Calculated properties

v2-sregTM gives a Sb-on-Ge substitution (Sb_Ge) (9-fold site) in Pd3Ni4Ge4 [#44] (1-in-12 replacement) a DOS within ~0.4 eV of EF of 0.428 states/eV per atom.

HSE06 predicts that a (010)-oriented PbCd2ZnSe4 surface [#8] (d_slab = 8.5 Å) has a computed direct gap Eg,dir of 2.157 eV.